At the DFT-LDA level, a Ga3Al2N2Sb3(010) slab in Cm, monoclinic (slab thickness = 3.8 Å) shows a surface energy of 0.24 J/m².

According to SevenNet-l3i5 (machine-learned potential), a K2OsO2Cl4(101) slab in I4/mmm, tetragonal (slab thickness = 5.4 Å) has a surface energy of 0.04 J/m².

According to DFT (PBEsol), a Fe4Pd4Ni5(100) slab in I4/m, tetragonal (slab thickness = 4.7 Å) has a surface energy of 2.32 J/m².

At the HSE06 hybrid DFT level, the (100) surface of MgAc2O4 in I4/mmm (5.9 Å film) shows a surface energy of 1.29 J/m².

At the DFT-LDA level, a GaAlS3(010) slab in Pnma, orthorhombic (slab thickness = 5.3 Å) (remark: doubtful: it includes the strain energy of another functional's geometry) shows a surface energy of 0.71 J/m².

At the MACE-MPA-0+D3(BJ) (machine-learned potential) level, the (110) surface of Ag2CdGeSe2Te2 in Fmm2 (9.2 Å film) shows a surface energy of 0.56 J/m².

According to r²SCAN+SOC, a ScCuGe(10-10) slab in P-62m, hexagonal (slab thickness = 5.6 Å) (remark: doubtful: it includes the strain energy of another functional's geometry) has a surface energy of 1.83 J/m².

According to vdW-DF-C09, a CsSnBi(10-10) slab in P63mc, hexagonal (slab thickness = 7.9 Å) has a surface energy of 0.57 J/m².

At the DFT-LDA level, the (0001) surface of Sc4Rh2Ga in R-3m (7.3 Å film) (remark: doubtful: it includes the strain energy of another functional's geometry) shows a surface energy of 1.22 J/m².

At the HISS level, a MgHN(110) slab in Ama2, orthorhombic (slab thickness = 3.5 Å) (remark: doubtful: it includes the strain energy of another functional's geometry) shows a surface energy of 0.95 J/m².

At the HSE06 hybrid DFT level, an Y3Cu2(110) slab in Cmmm, orthorhombic (slab thickness = 4.2 Å) (remark: doubtful: it includes the strain energy of another functional's geometry) shows a surface energy of 1.24 J/m².

At the SOGGA level, a CaYO4(010) slab in Cm, monoclinic (slab thickness = 7.5 Å) (remark: doubtful: it includes the strain energy of another functional's geometry) shows a surface energy of 0.97 J/m².